Crystal  Symmetry  System  Theory  Calculated VBM–CBM gap [eV]
Zr2NbMoN4  Pmm2  -  PBEsol+DMFT  0.00
trigonal NbTi3Sb2P2  No. 156  uniaxial strain ε = -1.5% along [0001]  DFT-r2SCAN  0.00